a-InGaZnO4 (low density, 5.24 g/cc), O atom (bonded to 3 In and 1 Ga; 3.86 Å from the defect) at interstitial H (charge +1; as a hydroxyl; nearest metals Zn at 2.5 Å, Zn at 2.5 Å, In at 2.8 Å, In at 2.8 Å and Ga at 2.9 Å)
functional: r2SCAN
remark: not checked against measurements; a learned potential made the glass; includes a lasting rearrangement of the glass; without the cell's charged background, about 0.2 eV higher per unit of positive charge; with the core hole its sign may differ
initial-state O 1s binding-energy shift (relative to its element's mean in the defect-free film): 0.29 eV
initial-state O 1s binding-energy shift (relative to the same atom without the defect): 0.32 eV

amorphous InGaZnO_x (In/Ga/Zn molar ratio 5/1/3), O atom (bonded to 2 In, 1 Ga and 1 Zn; 3.72 Å from the defect) at interstitial H (charge -1; as a hydroxyl; nearest metals Zn at 2.4 Å, In at 2.6 Å, Zn at 2.6 Å, In at 2.7 Å and Zn at 2.9 Å)
functional: r2SCAN
remark: not checked against measurements; a learned potential made the glass; it may ionize in a larger cell; metals trap two of the electrons, and in HSE06 such forms are almost never as stable as charge +1; includes a lasting rearrangement of the glass; without the cell's charged background, about 0.2 eV higher per unit of positive charge; with the core hole its sign may differ
initial-state O 1s binding-energy shift (relative to its element's mean in the defect-free film): 0.26 eV
initial-state O 1s binding-energy shift (relative to the same atom without the defect): 0.30 eV

amorphous InGaZnO_x (In/Ga/Zn molar ratio 1/3/2), O atom (bonded to 1 Ga and 2 Zn; 3.01 Å from the defect) at an O vacancy (charge +2; the missing O was bonded to 3 Ga; nearest metals Ga at 2.3 Å, Ga at 2.6 Å, Ga at 2.8 Å, Ga at 2.8 Å and Zn at 2.9 Å)
functional: r2SCAN
remark: not checked against measurements; a learned potential made the glass; without the cell's charged background, about 0.2 eV higher per unit of positive charge; with the core hole its sign may differ
initial-state O 1s binding-energy shift (relative to its element's mean in the defect-free film): -0.65 eV
initial-state O 1s binding-energy shift (relative to the same atom without the defect): 0.07 eV

amorphous InGaZnO_x (In/Ga/Zn molar ratio 2/1/1), O atom (bonded to 4 In; to 3 In without the defect; 3.02 Å from the defect) at an O vacancy (charge 0; the missing O was bonded to 2 In and 1 Ga; nearest metals In at 1.6 Å, In at 1.8 Å, In at 2.7 Å, Ga at 2.8 Å and Ga at 3.4 Å)
functional: r2SCAN
remark: not checked against measurements; a learned potential made the glass; with the core hole its sign may differ
initial-state O 1s binding-energy shift (relative to its element's mean in the defect-free film): -0.01 eV
initial-state O 1s binding-energy shift (relative to the same atom without the defect): 0.48 eV

amorphous In-Ga-Zn oxide (In:Ga:Zn = 5:1:6), O atom (bonded to 1 Ga and 2 Zn; 3.49 Å from the defect) at interstitial H (charge +1; as a hydroxyl; nearest metals Zn at 2.6 Å, In at 2.7 Å, In at 2.7 Å, In at 2.9 Å and Zn at 2.9 Å)
functional: r2SCAN
remark: not checked against measurements; a learned potential made the glass; without the cell's charged background, about 0.2 eV higher per unit of positive charge; with the core hole its sign may differ
initial-state O 1s binding-energy shift (relative to its element's mean in the defect-free film): -0.50 eV
initial-state O 1s binding-energy shift (relative to the same atom without the defect): -0.05 eV

amorphous In-Ga-Zn oxide (In:Ga:Zn = 4:1:1), O atom (bonded to 3 In; 3.47 Å from the defect) at interstitial H (charge +1; as a hydroxyl; nearest metals In at 2.4 Å, In at 2.8 Å, In at 2.8 Å, In at 2.9 Å and Ga at 3.0 Å)
functional: r2SCAN
remark: not checked against measurements; a learned potential made the glass; without the cell's charged background, about 0.2 eV higher per unit of positive charge; with the core hole its sign may differ
initial-state O 1s binding-energy shift (relative to its element's mean in the defect-free film): -0.50 eV
initial-state O 1s binding-energy shift (relative to the same atom without the defect): 0.18 eV

amorphous InGaZnO_x (In/Ga/Zn molar ratio 1/2/1), O atom (bonded to 2 Ga and 1 Zn; 3.73 Å from the defect) at an O vacancy (charge +2; the missing O was bonded to 2 Ga and 1 Zn; nearest metals Zn at 2.2 Å, Ga at 2.3 Å, Ga at 2.6 Å, Zn at 3.3 Å and Zn at 3.5 Å)
functional: r2SCAN
remark: not checked against measurements; a learned potential made the glass; without the cell's charged background, about 0.2 eV higher per unit of positive charge; with the core hole its sign may differ
initial-state O 1s binding-energy shift (relative to its element's mean in the defect-free film): 0.17 eV
initial-state O 1s binding-energy shift (relative to the same atom without the defect): -0.01 eV

amorphous InGaZnO_x (In/Ga/Zn molar ratio 10/1/1), O atom (bonded to 4 In; 3.14 Å from the defect) at an O vacancy holding two H (charge 0; as two H on metals; the missing O was bonded to 4 In; nearest metals In at 2.1 Å, In at 2.2 Å, In at 2.3 Å, In at 2.3 Å and In at 3.4 Å)
functional: r2SCAN
remark: not checked against measurements; a learned potential made the glass; with the core hole its sign may differ
initial-state O 1s binding-energy shift (relative to its element's mean in the defect-free film): 0.40 eV
initial-state O 1s binding-energy shift (relative to the same atom without the defect): 0.01 eV

amorphous In-Ga-Zn oxide (In:Ga:Zn = 2:2:1), O atom (bonded to 2 In and 1 Ga; 2.99 Å from the defect) at interstitial H (charge -1; as H on metal; nearest metals In at 1.7 Å, In at 3.1 Å, In at 3.2 Å, Ga at 3.4 Å and Ga at 3.5 Å)
functional: r2SCAN
remark: not checked against measurements; a learned potential made the glass; usually not the lowest form at this charge; includes a lasting rearrangement of the glass; without the cell's charged background, about 0.2 eV higher per unit of positive charge; with the core hole its sign may differ
initial-state O 1s binding-energy shift (relative to its element's mean in the defect-free film): -0.39 eV
initial-state O 1s binding-energy shift (relative to the same atom without the defect): 0.02 eV

amorphous InGaZnO_x (In/Ga/Zn molar ratio 3/1/1), O atom (bonded to 3 In; 3.03 Å from the defect) at an O vacancy holding two H (charge +2; as one H on metal and a hydroxyl; the missing O was bonded to 3 In; nearest metals In at 1.8 Å, In at 2.5 Å, In at 2.7 Å, Zn at 3.3 Å and In at 3.5 Å)
functional: r2SCAN
remark: not checked against measurements; a learned potential made the glass; without the cell's charged background, about 0.2 eV higher per unit of positive charge; with the core hole its sign may differ
initial-state O 1s binding-energy shift (relative to its element's mean in the defect-free film): -0.24 eV
initial-state O 1s binding-energy shift (relative to the same atom without the defect): -0.12 eV

amorphous In-Ga-Zn oxide (In:Ga:Zn = 3:2:1), O atom (bonded to 1 In and 2 Ga; 2.85 Å from the defect) at an O vacancy (charge +2; the missing O was bonded to 2 In and 2 Ga; nearest metals In at 2.2 Å, Ga at 2.2 Å, Ga at 2.3 Å, In at 2.4 Å and In at 3.0 Å)
functional: r2SCAN
remark: not checked against measurements; a learned potential made the glass; includes a lasting rearrangement of the glass; without the cell's charged background, about 0.2 eV higher per unit of positive charge; with the core hole its sign may differ
initial-state O 1s binding-energy shift (relative to its element's mean in the defect-free film): 0.20 eV
initial-state O 1s binding-energy shift (relative to the same atom without the defect): 0.33 eV

amorphous In-Ga-Zn oxide (In:Ga:Zn = 2:1:3), O atom (bonded to 1 In and 2 Ga; 3.24 Å from the defect) at interstitial H (charge -1; as H on metal; nearest metals In at 1.7 Å, Ga at 2.6 Å, Zn at 2.7 Å, Ga at 2.8 Å and Zn at 3.1 Å)
functional: r2SCAN
remark: not checked against measurements; a learned potential made the glass; usually not the lowest form at this charge; includes a lasting rearrangement of the glass; without the cell's charged background, about 0.2 eV higher per unit of positive charge; with the core hole its sign may differ
initial-state O 1s binding-energy shift (relative to its element's mean in the defect-free film): 0.23 eV
initial-state O 1s binding-energy shift (relative to the same atom without the defect): 0.05 eV

amorphous In-Zn oxide (In:Zn = 5:1), O atom (bonded to 4 In; 3.15 Å from the defect) at an O vacancy (charge 0; the missing O was bonded to 4 In; nearest metals In at 2.1 Å, In at 2.2 Å, In at 2.6 Å, In at 2.7 Å and Zn at 3.3 Å)
functional: r2SCAN
remark: not checked against measurements; a learned potential made the glass; the structure isn't a minimum in HSE06; with the core hole its sign may differ
initial-state O 1s binding-energy shift (relative to its element's mean in the defect-free film): 0.58 eV
initial-state O 1s binding-energy shift (relative to the same atom without the defect): 0.05 eV

amorphous In-Zn oxide (In:Zn = 1:1), O atom (neighbours Zn at 1.90 Å (which has 4 O), Zn at 2.04 Å (4 O), In at 2.11 Å (6 O), In at 2.21 Å (6 O)), defect-free, quenched sample 1
functional: r2SCAN
remark: not checked against measurements; a learned potential made the glass
initial-state O 1s binding-energy shift (relative to its element's mean in the defect-free film): -0.11 eV

a-InGaO (In:Ga = 1:1), O atom (bonded to 2 In and 2 Ga; 3.29 Å from the defect) at an O vacancy holding one H (charge -1; as H on metal; the missing O was bonded to 3 In and 1 Ga; nearest metals Ga at 1.7 Å, In at 1.8 Å, In at 2.5 Å, Ga at 3.6 Å and Ga at 3.7 Å)
functional: r2SCAN
remark: not checked against measurements; a learned potential made the glass; metals trap two of the electrons, and in HSE06 such forms are almost never as stable as charge +1; without the cell's charged background, about 0.2 eV higher per unit of positive charge; with the core hole its sign may differ
initial-state O 1s binding-energy shift (relative to its element's mean in the defect-free film): 0.47 eV
initial-state O 1s binding-energy shift (relative to the same atom without the defect): 0.05 eV

a-InGaO (In:Ga = 2:1), O atom (bonded to 2 In and 1 Ga; 2.92 Å from the defect) at an O vacancy holding one H (charge +1; as H on metal; the missing O was bonded to 2 In and 1 Ga; nearest metals In at 1.9 Å, In at 2.1 Å, Ga at 2.6 Å, Ga at 3.1 Å and Ga at 3.3 Å)
functional: r2SCAN
remark: not checked against measurements; a learned potential made the glass; without the cell's charged background, about 0.2 eV higher per unit of positive charge; with the core hole its sign may differ
initial-state O 1s binding-energy shift (relative to its element's mean in the defect-free film): -0.39 eV
initial-state O 1s binding-energy shift (relative to the same atom without the defect): -0.03 eV